DFT results

PbMgK2I6 (No. 225) was studied in hybrid DFT (HSE06), where its electron effective mass equals 0.26 electron masses.

Within HSE06+D3, C10H10O2S2 (No. 15) (-1.5% biaxial strain in the (010) plane) is found to have an electron effective mass of 2.61 electron masses.

Pd2ScSb (No. 225) was studied in DFT (r2SCAN), where its density equals 8.898 g/cm³, its mean distance to the nearest neighbour equals 2.844 Å, its lattice constant a equals 6.568 Å and its mean distance from the Sc site to its 8 nearest neighbours equals 2.844 Å.

Within vdW-DF-C09, HgPb2Se3 (No. 71) is found to have a volume of 27.2 Å³ per atom.